crystal & symmetry & system & functional & volume [Å³/atom] \\
\hline
CsMg$_{4}$PAs$_{2}$ & P4/mmm, No. 123 & +2% (100) biaxial strain & MACE-MPA-0 (machine-learned potential) & 27.8 \\
TlInSeCl$_{6}$ & I$\bar{4}$, No. 82 & - & TM & 25.6 \\
Sn$_{4}$PbSeTe$_{4}$ & R3m, No. 160 & - & HSE12 & 32.0 \\
Al$_{2}$NP & Pmn2$_{1}$, No. 31 & at p = 12 GPa & MS2 & 13.4 \\